Within LAK + Boltzmann transport with a constant mean free path, rock-salt zirconium carbide [Fm-3m] (r2SCAN structure) (remark: the same calculation in r2SCAN missed its lab check; the mean Hall coefficient's sign depends on the scattering that is assumed) is found to have an ordinary RH at 295 K (low-field limit, negative if electron-like) of -7.13 ×10⁻¹⁰ m³/C. the bismuth iodide Bi9I2 [P2_1/m] (r2SCAN structure, axes b < a < c) was studied in PBEsol + Boltzmann transport with a constant mean free path (remark: the same calculation in r2SCAN missed its lab check; without dispersion, so weakly bound layers or chains may lie too far apart; the mean Hall coefficient's sign depends on the scattering that is assumed; so anisotropic that a polycrystal's value can lie far from the mean), where its ordinary Hall coefficient R0 in the weak-field limit at 295 K, averaged over directions (negative for electron-like carriers) equals 8.64 ×10⁻¹⁰ m³/C. Within PBEsol + Boltzmann transport with a constant relaxation time, YRh2B2C [I4/mmm] (r2SCAN structure) (remark: the same calculation in r2SCAN missed its lab check on Hall coefficients for a constant mean free path) is found to have an ordinary Hall effect (OHE) coefficient in a weak a-axis magnetic field at 295 K (negative for electrons) of 2.00 ×10⁻¹⁰ m³/C, an ordinary part of the weak-field Hall coefficient at 295 K for H//c (RH < 0 if electron-like) of 1.05 ×10⁻¹⁰ m³/C and an ordinary Hall coefficient R0 in the weak-field limit at 295 K, averaged over directions (negative for electron-like carriers) of 1.69 ×10⁻¹⁰ m³/C. C15 LaNi2 [Fd-3m] (r2SCAN structure) was studied in HSE06 + Boltzmann transport with a constant mean free path (remark: the same calculation in r2SCAN missed its lab check), where its ordinary RH at 295 K (low-field limit, negative if electron-like) equals 3.67 ×10⁻¹⁰ m³/C. YCu4Al8 intermetallic [I4/mmm] (r2SCAN structure) was studied in r2SCAN + spin-orbit coupling + Boltzmann transport with a constant mean free path (remark: the same calculation in r2SCAN missed its lab check; a component's sign depends on the scattering that is assumed), where its ordinary Hall effect (OHE) coefficient in a weak a-axis magnetic field at 295 K (negative for electrons) equals 1.50 ×10⁻¹⁰ m³/C, its ordinary part of the weak-field Hall coefficient at 295 K for H//c (RH < 0 if electron-like) equals -2.25 ×10⁻¹⁰ m³/C and its ordinary Hall coefficient R0 in the weak-field limit at 295 K, averaged over directions (negative for electron-like carriers) equals 0.246 ×10⁻¹⁰ m³/C. Within PBEsol + Boltzmann transport with a constant relaxation time, LiRhIn2 intermetallic [Fm-3m] (r2SCAN structure) (remark: the same calculation in r2SCAN missed its lab check on Hall coefficients for a constant mean free path) is found to have an ordinary RH at 295 K (low-field limit, negative if electron-like) of 1.21 ×10⁻¹⁰ m³/C. Within r2SCAN + Boltzmann transport with a constant relaxation time, SrPd5 [P6/mmm] (r2SCAN structure) (remark: this method missed its lab check on Hall coefficients for a constant mean free path; the mean Hall coefficient's sign depends on the scattering that is assumed) is found to have an ordinary Hall effect (OHE) coefficient in a weak a-axis magnetic field at 295 K (negative for electrons) of -1.03 ×10⁻¹⁰ m³/C, an ordinary part of the weak-field Hall coefficient at 295 K for H//c (RH < 0 if electron-like) of 0.734 ×10⁻¹⁰ m³/C and an ordinary Hall coefficient R0 in the weak-field limit at 295 K, averaged over directions (negative for electron-like carriers) of -0.442 ×10⁻¹⁰ m³/C. ZrPdSi [Pnma] (r2SCAN structure, axes b < a < c) was studied in LAK + Boltzmann transport with a constant mean free path (remark: the same calculation in r2SCAN missed its lab check; its Fermi surface is small, so slight doping could change this greatly), where its ordinary Hall effect (OHE) coefficient in a weak a-axis magnetic field at 295 K (negative for electrons) equals -181 ×10⁻¹⁰ m³/C, its low-field Hall coefficient R0 for H ∥ b at T = 295 K equals 83.6 ×10⁻¹⁰ m³/C, its ordinary part of the weak-field Hall coefficient at 295 K for H//c (RH < 0 if electron-like) equals 57.4 ×10⁻¹⁰ m³/C and its ordinary Hall coefficient R0 in the weak-field limit at 295 K, averaged over directions (negative for electron-like carriers) equals -13.4 ×10⁻¹⁰ m³/C.